Relaxed structures from a DFT study of one Kr atom in hydrogenated amorphous silicon, with 10% H (modelled as H12Si108)

They can include metastable forms, forms that only their symmetry keeps from distorting, and reference structures, such as a clean host or a free molecule. Many lattices were held, and may come from another functional. Learned potentials proposed many of the starting structures, and made any amorphous part.

A cell of the film with one added Kr (12 H, 1 Kr and 108 Si atoms), relaxed in r2SCAN+rVV10:
121
Lattice="13.5812 -0.2064 0.2481 -0.2071 13.0532 -0.1402 0.2477 -0.1381 13.3765" pbc="T T T"
Si 1.168 11.155 0.071
Si 12.254 0.366 0.341
Si 8.391 11.322 0.623
Si 2.152 7.186 0.719
H 5.891 4.357 0.889
Si 4.765 9.836 0.857
H 2.253 3.372 1.009
H 10.379 5.171 1.043
Kr 13.343 4.531 1.096
Si 3.262 11.656 1.107
Si 4.059 0.864 1.237
Si 10.443 12.154 1.404
Si 8.167 2.12 1.836
Si 0.057 1.097 1.896
Si 2.169 2.169 1.891
Si 7.667 8.302 2.023
Si 6.721 10.533 2.047
Si 3.866 8.045 2.112
Si 11.742 8.575 2.07
Si 0.206 11.84 2.122
Si 6 4.731 2.338
Si 0.35 7.632 2.363
Si 10.081 5.276 2.507
Si 5.975 1.293 2.612
Si 11.702 10.8 2.836
Si 9.869 0.819 2.867
Si 5.816 6.966 2.861
Si 9.797 7.563 2.948
Si 8.15 4.135 3.08
Si 2.159 11.171 3.129
Si 11.949 1.864 3.53
Si 2.13 8.843 3.485
Si 6.25 12.297 3.541
Si 4.966 3.161 3.776
Si 11.767 4.212 3.848
Si 2.651 3.035 4.013
Si 0.02 5.908 3.953
Si 8.394 12.643 4.313
Si 2.286 5.348 4.434
Si 9.544 8.304 5.13
Si 11.475 11.529 5.053
Si 2.713 12.203 5.1
Si 5.885 6.505 5.197
Si 9.273 10.668 5.341
Si 8.522 4.486 5.457
Si 5.015 11.864 5.467
Si 12.056 0.786 5.606
Si 2.327 1.382 5.677
Si 2.495 8.629 5.801
Si 10.68 3.938 5.89
Si 5.4 4.211 5.87
Si 8.03 6.689 6.105
Si 12.878 6.695 6.2
Si 8.316 0.925 6.329
Si 4.642 7.94 6.534
Si 11.491 8.476 6.462
Si 12.84 10.436 6.529
Si 1.654 10.712 6.532
Si 5.694 9.954 6.622
Si 7.213 2.998 6.717
Si 0.253 1.607 6.752
Si 10.383 1.849 6.816
Si 1.995 5.255 6.793
Si 1.156 7.407 7.213
Si 7.91 10.297 7.247
Si 0.285 3.866 7.539
Si 11.959 4.998 7.454
Si 4.987 12.789 7.639
Si 3.473 1.256 7.691
Si 4.07 4.84 7.749
Si 8.114 12.454 7.972
Si 7.542 6.592 8.446
Si 12.172 11.503 8.503
Si 5.126 6.759 8.628
Si 4.654 10.665 8.619
Si 10.794 8.221 8.68
Si 2.323 10.775 8.795
Si 8.507 8.686 8.899
Si 7.143 2.629 9.046
Si 13.637 0.347 9.127
Si 4.155 2.954 9.072
Si 10.123 12.527 9.064
Si 10.45 1.86 9.192
Si 0.963 8.795 9.181
Si 2.271 0.147 9.409
Si 6.711 0.405 9.369
Si 11.116 6.031 9.38
H 5.76 3.296 9.527
Si 12.361 9.538 9.748
Si 0.248 3.993 9.871
Si 8.969 5.428 10.082
Si 12.421 1.96 10.385
Si 8.836 3.096 10.55
Si 5.704 10.463 10.748
H 0.363 12.494 10.739
Si 3.275 1.783 10.895
Si 12.801 5.723 10.984
Si 4.674 6.872 11.042
Si 7.999 9.637 10.959
Si 9.634 11.401 11.03
Si 1.056 7.429 11.074
H 8.705 6.189 11.347
Si 1.936 3.617 11.438
Si 6.123 12.682 11.383
H 5.92 6.196 11.534
Si 11.653 10.311 11.8
Si 2.693 5.878 11.92
Si 4.387 9.03 12.047
H 12.162 5.293 12.254
Si 13.419 11.758 12.276
Si 8.262 12.767 12.323
Si 4.936 1.268 12.443
H 5.79 2.502 12.465
H 1.077 3.113 12.535
H 11.389 7.291 12.536
Si 11.465 1.927 12.56
Si 2.024 8.894 12.683
Si 9.107 1.949 12.772
H 11.842 3.26 13.079
Si 11.075 8.567 13.237
Si 8.72 8.937 13.184

A cell of the film with one added Kr (12 H, 1 Kr and 108 Si atoms), relaxed in r2SCAN+rVV10:
121
Lattice="13.2892 -0.4095 0.0703 -0.408 13.0607 -0.1195 0.0644 -0.1199 13.4596" pbc="T T T"
Si 1.006 12.862 -0.01
Si 10.601 8.297 0.421
Si 4.319 8.366 0.398
Si 9.891 10.554 0.351
Si 4.527 11.735 0.456
Si 6.632 12.684 0.47
Si 1.47 3.194 0.791
Si 8.9 6.662 0.797
Si 7.591 10.558 0.77
Si 3.586 0.49 0.878
Si 9.894 2.316 0.92
Si 4.285 6.096 0.979
Si 7.544 1.923 1.176
Si 10.235 4.645 1.44
Si 12.629 4.773 1.453
Si 0.436 1.25 1.658
Si 1.468 9.907 1.938
Si 3.849 10.066 1.97
Si 11.444 1.033 2.167
Si 10.739 11.728 2.203
Si 11.562 8.352 2.528
Si 2.126 4.014 2.893
Si 7.922 7.37 2.854
Si 12.615 10.396 2.854
Si 6.371 3.142 3.017
Si 3.208 6.074 3.019
Si 12.85 6.476 3.037
Si 7.425 9.802 2.975
Si 1.665 7.844 3.133
Si 3.729 0.542 3.217
Si 4.062 2.8 3.658
Si 1.49 0.592 3.763
Si 10.145 4.237 3.783
Si 5.256 10.065 3.849
Si 6.803 5.441 3.868
Si 9.152 11.254 3.916
Si 11.522 2.366 4.12
Si 9.865 7.88 4.067
Si 0.404 3.542 4.524
Si 4.251 12.043 4.647
Si 11.185 6.08 4.718
Si 0.017 11.871 4.689
Si 4.768 6.197 4.813
Si 7.295 2.152 5.012
H 2.972 11.345 5.035
Si 8.8 0.185 5.242
Si 8.306 4.263 5.24
Si 2.278 8.47 5.322
Si 4.722 8.449 5.483
Si 9.892 9.669 5.518
Si 1.345 1.808 5.805
Si 13.131 5.013 5.829
Si 10.857 1.11 5.978
Si 3.581 2.925 6.011
Si 0.862 10.173 6.002
Si 12.746 -0.22 6.559
Si 3.53 5.222 6.603
Si 1.64 6.607 6.573
Si 5.419 -0.198 6.843
Si 5.684 2.083 6.8
Si 7.985 10.048 6.821
Si 11.922 9.394 6.868
Si 7.258 12.291 6.948
Si 11.266 5.587 7.034
Si 8.977 5.143 7.327
Si 6.262 8.559 7.411
Si 1.739 10.988 7.974
Si 10.404 1.736 8.18
Si 11.915 7.473 8.201
Si 11.735 11.266 8.237
H 0.938 12.211 8.291
Si 7.476 6.688 8.415
Si 3.887 11.74 8.436
Si 9.45 10.869 8.466
Si 0.836 7.358 8.619
Si 9.079 -0.04 8.86
Si 6.727 2.719 8.863
Si 8.949 3.421 8.915
Si 3.92 5.381 8.948
H 11.624 1.623 9.025
Kr 0.548 3.562 8.993
Si 5.268 9.937 9.057
Si 6.142 4.953 9.345
H 3.211 4.152 9.391
Si 1.581 9.299 9.592
H 0.817 6.305 9.676
H 3.313 2.403 10.008
H 11.179 5.324 10.032
Si 10.957 6.797 10.229
Si 8.737 7.455 10.339
Si 8.906 9.796 10.425
Si 3.701 9.042 10.468
Si 2.942 12.506 10.544
Si 12.296 11.234 10.572
H 0.86 1.465 10.87
Si 6.238 1.653 10.932
Si 3.804 6.792 10.897
Si 6.685 10.445 10.863
Si 3.941 1.634 11.118
Si 9.4 0.053 11.198
Si 1.127 0.051 11.254
Si 9.08 3.721 11.31
Si 0.069 9.727 11.331
Si 5.789 5.703 11.509
Si 6.794 12.7 11.6
Si 10.247 11.239 11.671
H 11.854 2.033 11.822
H 9.683 5 11.778
H 0.357 5.254 11.832
Si 10.381 1.96 12.087
Si 3.461 10.754 12.056
Si 12.119 7.505 12.153
Si 7.566 7.002 12.363
Si 7.185 3.023 12.628
Si 6.391 9.035 12.765
H 0.842 3.573 13.029
Si 0.278 6.25 12.954
Si 2.65 6.768 12.958
Si 1.383 10.436 13.15
Si 5.244 4.204 13.211
Si 3.641 2.463 13.274

A cell of the film with one added Kr (12 H, 1 Kr and 108 Si atoms), relaxed in r2SCAN+rVV10:
121
Lattice="13.2892 -0.4095 0.0703 -0.408 13.0607 -0.1195 0.0644 -0.1199 13.4596" pbc="T T T"
Kr 1.838 7.358 0.039
Si 1.025 12.933 0.001
Si 10.531 8.349 0.412
Si 9.972 10.642 0.386
Si 4.551 11.726 0.475
Si 6.635 12.725 0.473
Si 4.808 8.384 0.622
Si 1.521 3.288 0.819
Si 8.844 6.695 0.796
Si 7.706 10.667 0.845
Si 3.622 0.487 0.925
Si 9.88 2.339 0.937
Si 7.538 1.959 1.182
Si 12.555 4.73 1.285
Si 4.957 6.255 1.309
Si 10.176 4.663 1.466
Si 0.46 1.334 1.65
Si 3.946 10.09 2.034
Si 1.552 10.001 2.059
Si 11.47 1.084 2.174
Si 10.817 11.78 2.25
Si 11.609 8.385 2.467
Si 12.908 6.491 2.848
Si 2.22 4.098 2.905
Si 7.981 7.398 2.904
Si 12.664 10.425 2.912
Si 6.412 3.164 3.05
Si 3.316 6.173 2.967
Si 7.484 9.84 3.03
Si 1.703 7.891 3.196
Si 3.755 0.547 3.262
Si 4.104 2.813 3.659
Si 1.508 0.632 3.769
Si 10.169 4.263 3.806
Si 6.841 5.48 3.886
Si 5.314 10.126 3.921
Si 9.224 11.276 3.965
Si 11.575 2.409 4.12
Si 9.973 7.874 4.076
Si 0.456 3.596 4.533
Si 11.369 6.067 4.618
Si 0.057 11.91 4.737
Si 4.293 12.084 4.729
Si 4.803 6.248 4.799
Si 7.331 2.165 5.048
H 3.019 11.367 5.101
Si 8.86 0.213 5.275
Si 8.334 4.286 5.265
Si 2.29 8.451 5.41
Si 4.738 8.481 5.518
Si 9.947 9.659 5.551
Si 1.377 1.847 5.818
Si -0.131 5.372 5.895
Si 10.915 1.158 5.991
Si 3.621 2.925 5.997
Si 0.923 10.211 6.036
Si 3.556 5.224 6.499
Si 12.793 -0.18 6.601
Si 1.65 6.592 6.696
Si 5.712 2.085 6.838
Si 5.473 -0.202 6.941
Si 11.994 9.422 6.888
Si 8.024 10.065 6.857
Si 11.26 5.655 7.006
Si 7.336 12.328 6.996
Si 8.975 5.199 7.334
Si 6.257 8.593 7.444
Si 1.757 10.995 8.032
Si 10.516 1.833 8.19
Si 11.973 7.494 8.203
Si 11.785 11.277 8.274
H 0.966 12.227 8.34
Si 7.431 6.711 8.398
Si 9.5 10.91 8.486
Si 3.913 11.711 8.522
Si 4.021 5.331 8.761
Si 0.827 7.233 8.803
Si 9.192 0.032 8.875
Si 6.776 2.746 8.883
Si 8.993 3.465 8.918
H 11.793 1.855 8.972
H 3.28 4.09 9.152
Si 5.22 9.852 9.169
Si 6.175 4.966 9.397
Si 1.518 9.288 9.626
H 11.032 5.447 9.929
H 3.274 2.42 10.122
H 1.296 4.377 10.136
Si 10.816 6.923 10.128
Si 8.618 7.526 10.303
Si 8.89 9.858 10.439
Si 3.596 8.933 10.549
Si 12.318 11.228 10.613
Si 2.978 12.497 10.621
Si 1.231 5.763 10.689
Si 3.502 6.607 10.679
H 0.888 1.46 10.794
Si 6.253 1.701 10.947
Si 6.682 10.51 10.883
Si 9.415 0.099 11.211
Si 3.964 1.656 11.203
Si 1.153 0.062 11.257
Si 9.087 3.775 11.314
Si 0.048 9.702 11.412
Si 5.554 5.734 11.537
Si 7.217 -0.306 11.723
Si 10.258 11.287 11.69
H 11.848 2.023 11.835
H 11.831 4.471 11.774
H 9.643 5.075 11.767
Si 10.378 2.004 12.107
Si 11.92 7.534 12.077
Si 3.422 10.693 12.132
Si 7.483 7.011 12.333
Si 12.795 5.384 12.458
Si 7.19 3.079 12.63
Si 6.601 9.152 12.819
H 1.128 3.84 13.018
Si 1.337 10.496 13.248
Si 5.296 4.276 13.32
Si 3.708 2.487 13.381

A cell of the film with one added Kr (12 H, 1 Kr and 108 Si atoms), relaxed in r2SCAN+rVV10:
121
Lattice="13.2892 -0.4095 0.0703 -0.408 13.0607 -0.1195 0.0644 -0.1199 13.4596" pbc="T T T"
Si 1.082 12.743 0.036
Si 6.717 12.64 0.294
Si 4.653 11.573 0.423
Si 10.002 10.526 0.521
Si 10.651 8.216 0.621
Si 8.943 6.498 0.679
Si 1.621 3.016 0.808
Si 7.706 10.586 0.783
Si 9.885 2.298 0.925
Si 4.241 5.997 0.911
Si 2.27 8.725 0.915
Si 3.65 0.283 0.975
Si 5.552 7.933 1.098
Si 7.556 1.828 1.175
Si 10.231 4.592 1.396
Si 12.596 4.652 1.476
Si 0.476 1.152 1.686
Si 4.225 9.705 1.808
Si 11.534 1.234 2.22
Si 10.351 12.082 2.287
Si 7.34 6.946 2.359
Kr 0.174 10.468 2.373
Si 2.153 3.873 2.916
Si 3.239 5.906 3.01
Si 1.735 7.69 2.995
Si 10.638 8.537 2.957
Si 6.311 2.897 3.052
Si 7.198 10.393 3.095
Si 3.587 0.367 3.31
Si 13.07 6.04 3.313
Si 4.01 2.61 3.691
Si 10.18 4.51 3.746
Si 8.469 8.522 3.659
Si 6.688 5.174 3.755
Si 8.626 12.009 3.805
Si 1.325 0.47 3.858
Si 5.054 10.115 3.943
Si 10.996 10.659 4.04
Si 11.594 2.604 4.151
Si 11.073 6.673 4.302
Si 0.525 3.466 4.643
Si 4.772 6.088 4.791
Si 4.19 12.095 4.82
Si -0.334 11.922 4.968
Si 7.314 2.28 5.138
Si 2.299 8.492 5.136
Si 8.346 4.369 5.184
H 2.662 11.471 5.296
Si -0.115 5.536 5.445
Si 4.72 8.354 5.43
Si 8.792 0.48 5.621
Si 9.485 9.675 5.572
Si 1.371 10.52 5.771
Si 1.469 1.724 5.885
Si 10.957 1.339 6.036
Si 3.577 2.943 6.035
Si 1.631 6.664 6.415
Si 3.478 5.254 6.599
Si 11.197 6.092 6.569
Si 12.85 0.042 6.756
Si 5.451 -0.118 6.932
Si 5.656 2.169 6.852
Si 7.661 10.299 6.854
Si 9.058 5.27 7.23
Si 11.291 9.605 7.288
Si 7.326 12.536 7.345
Si 6.186 8.562 7.357
Si 1.787 10.91 7.991
Si 11.925 7.564 8.22
Si 10.616 1.919 8.258
Si 7.474 6.704 8.325
H 0.892 12.065 8.314
Si 9.364 10.418 8.414
Si 11.657 11.705 8.433
Si 0.845 7.323 8.47
Si 3.91 11.739 8.465
Si 6.785 2.787 8.844
Si 9.854 -0.235 8.918
Si 9.01 3.507 8.864
H 11.898 2.155 8.997
Si 3.846 5.366 8.966
Si 5.281 9.889 9.067
Si 6.107 4.996 9.306
H 3.081 4.146 9.37
H 0.74 6.161 9.413
Si 1.633 9.17 9.554
H 11.303 5.255 10.02
H 3.39 2.432 10.115
Si 11.046 6.718 10.231
Si 8.821 7.357 10.221
Si 3.739 8.986 10.486
Si 8.958 9.683 10.544
Si 3.004 12.495 10.541
Si 12.365 11.159 10.656
Si 6.354 1.634 10.876
Si 6.734 10.354 10.867
H 0.882 1.406 10.954
Si 3.793 6.756 10.977
Si 4.058 1.584 11.143
Si 9.612 -0.064 11.223
Si 1.195 -0.012 11.31
Si 9.148 3.677 11.285
Si 0.125 9.602 11.296
Si 6.936 12.654 11.434
Si 5.797 5.649 11.507
H 9.829 4.9 11.79
H 0.111 5.013 11.802
Si 10.344 11.122 11.806
H 11.918 2.041 11.904
Si 3.556 10.742 11.999
Si 10.442 1.908 12.11
Si 7.716 6.856 12.219
Si 12.161 7.417 12.249
Si 7.257 2.98 12.632
Si 6.725 8.905 12.797
Si 0.22 5.997 12.928
Si 2.52 6.649 13.001
Si 1.502 10.337 13.03
H 0.95 3.465 13.109
Si 5.289 4.105 13.218
Si 3.783 2.273 13.341

A cell of the film with one added Kr (12 H, 1 Kr and 108 Si atoms), relaxed in r2SCAN+rVV10:
121
Lattice="13.2892 -0.4095 0.0703 -0.408 13.0607 -0.1195 0.0644 -0.1199 13.4596" pbc="T T T"
Si 1.053 12.781 0.057
Si 6.694 12.646 0.233
Si 4.631 11.566 0.377
Si 10.615 8.207 0.499
Si 10.012 10.534 0.472
Si 8.91 6.487 0.652
Si 7.716 10.613 0.714
Si 1.601 3.107 0.757
Si 3.667 0.308 0.92
Si 9.881 2.275 0.885
Si 4.216 6.043 0.915
Si 2.171 8.826 1.04
Si 7.548 1.828 1.124
Si 5.546 7.957 1.152
Si 10.213 4.566 1.353
Si 12.591 4.631 1.447
Si 0.481 1.243 1.629
Si 4.205 9.746 1.83
Si 11.53 1.215 2.188
Si 10.432 12.045 2.253
Si 7.382 7 2.385
Si 10.798 8.447 2.795
Si 2.165 3.913 2.88
Si 6.358 2.926 3
Si 3.208 5.963 3.006
Si 7.306 10.418 3.013
Si 1.67 7.746 3.063
Si 3.73 0.431 3.24
Si 13.036 5.994 3.313
Si 4.061 2.681 3.64
Si 8.628 8.582 3.58
Si 1.471 0.559 3.714
Si 10.116 4.398 3.693
Si 6.722 5.187 3.718
Si 11.298 10.556 3.803
Si 5.183 10.121 3.91
Si 8.794 11.894 3.902
Si 11.604 2.573 4.122
Si 10.94 6.537 4.213
Si 0.534 3.483 4.602
Si -0.072 11.935 4.718
Si 4.391 12.161 4.747
Si 4.799 6.071 4.751
Si 7.312 2.249 5.098
Si 2.533 8.531 5.131
Si 8.318 4.338 5.176
H 2.886 11.726 5.342
Si 4.88 8.328 5.368
Si -0.08 5.54 5.464
Kr 12.854 8.486 5.528
Si 9.56 9.838 5.453
Si 8.82 0.477 5.597
Si 1.731 10.681 5.659
Si 1.517 1.722 5.805
Si 11.002 1.305 6.011
Si 3.592 2.979 5.985
Si 1.694 6.71 6.41
Si 11.138 6.029 6.53
Si 12.921 -0.045 6.608
Si 3.514 5.282 6.598
Si 5.658 2.195 6.815
Si 7.626 10.328 6.778
Si 5.462 -0.08 6.946
Si 9.029 5.226 7.227
Si 7.322 12.558 7.318
Si 6.21 8.565 7.358
Si 10.961 9.633 7.5
Si 1.821 10.954 7.947
Si 10.633 1.918 8.221
Si 11.802 7.534 8.217
H 0.929 12.122 8.218
Si 7.469 6.697 8.318
Si 11.691 11.729 8.347
Si 0.769 7.367 8.433
Si 9.102 10.465 8.52
Si 3.929 11.767 8.492
Si 6.767 2.794 8.823
Si 8.999 3.476 8.846
Si 9.943 -0.245 8.895
H 11.899 2.168 8.985
Si 3.829 5.373 8.971
Si 5.265 9.89 9.073
H 3.059 4.145 9.34
Si 6.09 5.005 9.308
H 0.695 6.199 9.37
Si 1.586 9.208 9.517
H 11.238 5.205 10.019
H 3.348 2.409 10.075
Si 10.991 6.669 10.224
Si 8.778 7.346 10.233
Si 3.682 9.002 10.471
Si 8.864 9.661 10.625
Si 12.348 11.185 10.597
Si 2.967 12.497 10.565
Si 6.316 1.648 10.848
Si 6.66 10.345 10.915
H 0.845 1.424 10.976
Si 3.728 6.776 10.986
Si 4.022 1.594 11.127
Si 9.604 -0.058 11.181
Si 1.156 0.002 11.32
Si 9.127 3.666 11.264
Si 0.097 9.638 11.289
Si 6.918 12.669 11.375
Si 5.738 5.669 11.497
H 9.795 4.892 11.774
H 0.151 5.052 11.79
Si 10.334 11.13 11.758
H 11.906 2.05 11.861
Si 3.417 10.721 12.039
Si 10.432 1.902 12.077
Si 7.651 6.854 12.217
Si 12.145 7.415 12.179
Si 7.225 2.997 12.601
Si 6.672 8.898 12.823
Si 0.207 6.032 12.923
H 1.025 3.565 13.007
Si 2.479 6.753 13.052
Si 1.34 10.369 13.146
Si 5.259 4.135 13.217
Si 3.76 2.308 13.316

A cell of the film (12 H and 108 Si atoms), relaxed in r2SCAN+rVV10:
120
Lattice="13.2892 -0.4095 0.0703 -0.408 13.0607 -0.1195 0.0644 -0.1199 13.4596" pbc="T T T"
Si 1.05 12.778 0.082
Si 6.698 12.652 0.272
Si 4.634 11.576 0.425
Si 10.629 8.198 0.49
Si 10.008 10.529 0.472
Si 8.92 6.483 0.636
Si 7.718 10.608 0.745
Si 1.618 3.07 0.807
Si 9.879 2.287 0.895
Si 4.215 6.057 0.928
Si 3.655 0.305 0.975
Si 7.543 1.845 1.149
Si 5.552 7.981 1.109
Si 2.173 8.83 1.065
Si 10.217 4.582 1.367
Si 12.583 4.669 1.464
Si 0.478 1.21 1.687
Si 4.215 9.742 1.855
Si 11.523 1.221 2.197
Si 10.434 12.039 2.25
Si 7.372 6.985 2.352
Si 10.858 8.446 2.78
Si 2.154 3.919 2.915
Si 6.32 2.934 3.029
Si 3.19 5.983 3.022
Si 1.636 7.766 3.085
Si 7.293 10.362 3.054
Si 3.673 0.394 3.308
Si 13.034 6.023 3.333
Si 8.674 8.522 3.545
Si 4.024 2.653 3.68
Si 10.141 4.48 3.716
Si 6.685 5.211 3.738
Si 1.403 0.459 3.784
Si 11.267 10.525 3.801
Si 8.761 11.899 3.86
Si 5.152 10.119 3.953
Si 11.586 2.6 4.12
Si 10.993 6.633 4.279
Si 0.514 3.478 4.625
Si 4.758 6.103 4.785
Si -0.185 11.826 4.809
Si 4.275 12.108 4.828
Si 7.306 2.278 5.112
Si 8.322 4.373 5.175
Si 2.325 8.487 5.203
H 2.771 11.453 5.299
Si 4.743 8.363 5.432
Si 9.569 9.806 5.407
Si -0.131 5.537 5.466
Si 8.794 0.476 5.562
Si 1.463 1.703 5.819
Si 1.454 10.525 5.79
Si 10.959 1.322 5.995
Si 3.572 2.936 6.023
Si 1.623 6.651 6.452
Si 12.845 -0.046 6.594
Si 3.476 5.247 6.604
Si 11.173 6.105 6.554
Si 5.659 2.177 6.839
Si 7.726 10.28 6.804
Si 5.472 -0.106 6.968
Si 9.04 5.272 7.22
Si 11.332 9.645 7.216
Si 7.354 12.515 7.285
Si 6.202 8.58 7.356
Si 1.788 10.964 8.01
Si 10.625 1.909 8.22
Si 11.912 7.6 8.174
Si 7.456 6.707 8.317
H 0.895 12.128 8.306
Si 9.409 10.395 8.373
Si 11.671 11.718 8.378
Si 0.824 7.357 8.49
Si 3.914 11.769 8.507
Si 6.769 2.812 8.836
Si 9.006 3.499 8.838
Si 9.849 -0.239 8.876
H 11.9 2.161 8.964
Si 3.816 5.38 8.979
Si 5.267 9.902 9.075
Si 6.081 5.017 9.313
H 3.06 4.152 9.377
H 0.699 6.22 9.46
Si 1.614 9.216 9.566
H 11.285 5.263 9.937
H 3.354 2.416 10.117
Si 11.027 6.723 10.167
Si 8.802 7.363 10.205
Si 3.713 9.011 10.507
Si 8.951 9.692 10.504
Si 12.356 11.18 10.627
Si 2.986 12.496 10.594
Si 6.332 1.662 10.869
Si 6.731 10.373 10.853
H 0.862 1.421 10.991
Si 3.74 6.784 11.003
Si 9.597 -0.057 11.183
Si 4.037 1.596 11.157
Si 1.172 0 11.341
Si 9.138 3.686 11.259
Si 0.109 9.634 11.319
Si 6.922 12.677 11.413
Si 5.752 5.678 11.508
H 9.839 4.905 11.748
H 0.161 5.029 11.81
Si 10.334 11.132 11.764
H 11.904 2.055 11.87
Si 10.429 1.911 12.077
Si 3.442 10.726 12.073
Si 7.683 6.868 12.198
Si 12.15 7.405 12.168
Si 7.237 3.017 12.62
Si 6.713 8.928 12.784
Si 0.213 6.026 12.927
H 0.973 3.515 13.09
Si 2.479 6.759 13.066
Si 5.263 4.147 13.234
Si 1.356 10.371 13.17
Si 3.775 2.301 13.351
